| Compound | Symmetry | Case | Theory | Remark | Result |
|---|---|---|---|---|---|
| HfTi3O8 | P2/m | - | PBEsol+U | - | orientationally averaged effective hole mass (harmonic average) 2.066 m_e |
| tetragonal AlYN2 | P-4m2, No. 115 | - | MS2 | - | orientationally averaged effective hole mass (harmonic average) 1.221 m_e |
| Cu2GaAlO4 | P-3m1 | - | GGA-PBEsol | doubtful | orientationally averaged effective hole mass (harmonic average) 4.045 m_e |
| monoclinic Zn3SiGe2N6 | C2/m, No. 12 | - | LDA | doubtful | orientationally averaged effective hole mass (harmonic average) 0.638 m_e |
| ScCu2InO4 | C2/m | +1.5% uniaxial strain along [001], other dimensions held | GGA-PBEsol | doubtful | orientationally averaged effective hole mass (harmonic average) 3.872 m_e |
| orthorhombic GaCuAsCl | I212121, No. 24 | at 4 GPa | PBE+D3(BJ) | doubtful | orientationally averaged effective hole mass (harmonic average) 0.847 m_e |
| BaSnZr2O6 | Pmm2 | - | PW91 | doubtful | orientationally averaged effective hole mass (harmonic average) 2.857 m_e |
| monoclinic TiZrHf2S8 | P2/m, No. 10 | strained +1.12% in shear between [010] and [001] | PBE+D3(BJ) | - | orientationally averaged effective hole mass (harmonic average) 0.553 m_e; E_strain 0.072 meV per atom; shear stress 0.158 GPa |
| tetragonal TiZrBa2O6 | P4/mmm, No. 123 | +2% axial strain along [001] at fixed cross-section | GGA-PBEsol | doubtful | orientationally averaged effective hole mass (harmonic average) 1.271 m_e |
| trigonal Hg2Pb2S3Se | P3m1, No. 156 | at 3 GPa | GGA-PBEsol | doubtful: the gap is so narrow that the bands may be inverted | orientationally averaged effective hole mass (harmonic average) 0.218 m_e |
| Cd2SSe | P3m1 | - | GGA-PBEsol | - | orientationally averaged effective hole mass (harmonic average) 0.264 m_e |
| tetragonal TiZnCu2S4 | I-42m, No. 121 | - | optB88-vdW | doubtful | orientationally averaged effective hole mass (harmonic average) 2.650 m_e |